Crystal, Case, Functional, Remark, Shortest Mn–C bond length (central atom to ligand) [Å], Maximum centre-to-ligand Mn–C distance [Å], Angle subtended at Mn by two C atoms [degrees], Smallest angle between the Mn–C and Mn–Cp vectors [degrees], Largest C–Mn–cyclopentadienyl angle [degrees]
gaseous MnCp(CO)(CNMe)⁺, "sextet, cation of: carbonyl(cyclopentadienyl)(methyl isocyanide)manganese", ωB97X-D3(BJ), a ground state's spin is unsure, 2.174, 2.458, 96, 114, 149